Computed values

DFT-r2SCAN gives Ag12Sn3Sb (Fmm2) a formation enthalpy of 0.0 eV per atom. SCAN+rVV10 predicts that Cu3NiSi2Sr2 (No. 156) (remark: doubtful: it includes the strain energy of another functional's geometry) has a formation enthalpy of -0.4 eV per atom. DFT-HSE06 gives Nb8Pd (Fmmm) (remark: doubtful: it includes the strain energy of another functional's geometry) a formation enthalpy of -0.1 eV per atom. r2SCAN+D3(BJ) gives SnIrPtO6 (Cm) a formation enthalpy of -1.0 eV per atom.